First-principles data

According to PBEsol, Pb6SiO8 (P63mc) has a lattice constant a of 7.469 Å and a lattice constant c of 12.20 Å. At the PBEsol level, As_N (site 1 of 2) in Hf4CN2 (I-4m2) (site fraction 1/10) shows a lattice constant a of 4.573 Å, a lattice constant c of 9.251 Å, a mean distance from the doped site to its 6 nearest neighbours of 2.482 Å and a change in volume per atom of 3.906 %. According to PBE+D3(BJ), Ta_Nb in NbSnS3Se (P3m1) (site fraction 1/4) has a lattice constant a of 3.546 Å, a lattice constant c of 11.65 Å, a mean distance from the doped site to its 6 nearest neighbours of 2.498 Å and a change in volume per atom of 0.225 %. According to PBEsol, P_O (6-fold site) in BaSrTi2O6 (I4mm) (site fraction 1/24) has a lattice constant a of 5.554 Å, a lattice constant c of 8.299 Å, a mean distance from the doped site to its nearest neighbour of 2.294 Å and a change in volume per atom of 4.202 %. According to r2SCAN, N substituting for O (next to 3 In and 1 Zn) in CdZnIn4O8 (F-43m) (12.5% N) has a lattice constant a of 9.112 Å, a mean distance from the doped site to its 4 nearest neighbours of 2.183 Å and a change in volume per atom of 0.677 %. According to PBE, P_C in 3C-GeC (site fraction 1/16) has a lattice constant a of 4.659 Å, a mean distance from the doped site to its 4 nearest neighbours of 2.287 Å and a change in volume per atom of 3.550 %. According to PBE, Si2CGe (P3m1) has a lattice constant a of 3.469 Å and a lattice constant c of 5.975 Å. According to PBEsol, Cl substituting for O (next to 1 Se and 1 V) in VSeO4 (P21/c) (3.12% Cl) has a lattice constant a of 3.794 Å, a lattice constant b of 9.921 Å, a lattice constant c of 8.144 Å, a mean distance from the doped site to its 2 nearest neighbours of 2.357 Å and a change in volume per atom of -0.010 %. According to PBEsol, Na3P (Immm) has a lattice constant a of 4.889 Å, a lattice constant b of 4.892 Å, a lattice constant c of 6.900 Å, a density of 2.011 g/cm³, a mean distance to the nearest neighbour of 2.992 Å and a mean distance from P to its 8 nearest neighbours of 2.992 Å. Experimentally, Na3P (P63/mmc) has a density of 1.74 g/cm³. According to PBE+D3(BJ), WMo3S3Se5 (P3m1) has a lattice constant a of 3.226 Å and a lattice constant c of 24.98 Å. At the PBEsol level, Sn_Ga (site 3 of 3) in Ga3AlO6 (R3) (16.7% Sn doping) shows a lattice constant a of 5.046 Å, a lattice constant c of 13.57 Å, a mean distance from the doped site to its 6 nearest neighbours of 2.192 Å and a change in volume per atom of 5.809 %. At the PBE level, χ-WCo3 shows a lattice constant a of 5.109 Å and a lattice constant c of 4.096 Å. Experimentally, it has a = 5.12, c = 4.12 Å (DO19).